Calculated properties

formula	space group	system	functional	remark	E_f [eV/atom]
Hf2CN	P-6m2	-	DFT (PBEsol)	-	-1.4
hafnium titanium zirconium nitride HfTiZr2N4	P-6m2	superlattice, 2/2 stacking	PET-OMAD-S (machine-learned potential)	-	-1.9
K2SeBr3Cl3	R-3m	2 + 2 superlattice	SCAN	doubtful: it includes the strain energy of another functional's geometry	-1.2
HfTiWMoSi4	Pmm2	superlattice, 1/1 stacking	DFT (PBEsol)	-	-0.4
Ga4P3As	Amm2	-	AM05	doubtful: it includes the strain energy of another functional's geometry	-0.4
FeCoPtNi intermetallic	R3m	-	DFT (PBEsol)	doubtful: it includes the strain energy of another functional's geometry	0.1
titanium tungsten oxide TiWO4	P-421m	superlattice, 2/2 stacking	DFT (PBE)	-	-2.4
molybdenum tungsten aluminum nitride MoWAl2N4	P3m1	superlattice, 2/2 stacking	DFT (LDA)	-	-0.9
In4P2SbAs	Pmm2	superlattice, 1/1 stacking	PET-MAD-S 1.6 (machine-learned potential)	-	-0.3
BaSrMoWO6	P4/mmm	superlattice, 2/2 stacking	DFT (PBEsol)	-	-2.5
Cd4S2TeSe	P-4m2	3 + 3 superlattice	PET-MAD-S 1.6 (machine-learned potential)	-	-0.7
PtAgCu2 intermetallic	P4/mmm	-	DFT (LDA)	doubtful: it includes the strain energy of another functional's geometry	0.0
silver indium gallium selenide Ag2InGaSe4	I-4	superlattice, 1/1 stacking	DFT (PBE)	doubtful: it includes the strain energy of another functional's geometry	-0.4
Pb2Sn2SeSTe2	Pm	2 + 2 superlattice	MACE-MPA-0 (machine-learned potential)	-	-0.4
cubic perovskite CsCdF3	-	-	DFT (LDA)	-	-2.6
V2CAs MAX phase	-	-	WC	doubtful: it includes the strain energy of another functional's geometry	-0.6